Calculations on calcium metaniobate (C2/m) with hybrid DFT (HSE06) yield a computed least direct gap of 5.26 eV and a computed band gap with spin-orbit coupling of 5.26 eV.
Calculations on Pb3BiAuS5 (Cm) with hybrid DFT (HSE06) yield a computed least direct gap of 1.44 eV.
Calculations on Na2AgAlAs2 (Ibam) with hybrid DFT (HSE06) yield a computed least direct gap of 1.10 eV, a density of 4.30 g/cm³ and an energy above competing phases of -32 meV/atom.
Calculations on Ag2ScIrO4 (P-31m) with hybrid DFT (HSE06) yield a computed least direct gap of 2.06 eV, a computed band gap with spin-orbit coupling of 1.77 eV, a density of 8.05 g/cm³ and an energy above competing phases of 78 meV/atom.